{"compound": "Fe3TiV2P6O24", "space_group": "P1", "method": "r2SCAN+U", "⟨V_Bader⟩(Fe) [Å^3]": 7.5, "⟨V_Bader⟩(Ti) [Å^3]": 6.8, "⟨V_Bader⟩(V) [Å^3]": 10.2, "⟨V_Bader⟩(P) [Å^3]": 2.8, "⟨V_Bader⟩(O) [Å^3]": 15.0}
{"compound": "CdSiP2", "space_group": "I-42d", "method": "r2SCAN meta-GGA", "⟨V_Bader⟩(Cd) [Å^3]": 20.7, "⟨V_Bader⟩(Si) [Å^3]": 8.8, "⟨V_Bader⟩(P) [Å^3]": 27.7}